Calculations on K3ZrIr2O9 (space group P63/mmc) with HSE06 hybrid DFT yield a sizes of the largest moments within atomic spheres (Ir) of 0.93 μB and a sizes of the largest moments within atomic spheres (O) of 0.21 μB. With HSE06 hybrid DFT, we obtain for CuCoMnO4 (space group P4122) a sizes of the largest moments within atomic spheres (Mn) of 2.91 μB and a sizes of the largest moments within atomic spheres (Cu) of 0.16 μB. Calculations on FeSO4 (space group Pnma) with HSE06 hybrid DFT yield a sizes of the largest moments within atomic spheres (Fe) of 3.45 μB. In the lab, FeSO4 (CrVO4 type, Cmcm) shows an ordered moment of 4.1 μB (for Fe). With HSE06 hybrid DFT, we obtain for Rb2NiBr5 (space group I4mm) a sizes of the largest moments within atomic spheres (Ni) of 1.24 μB.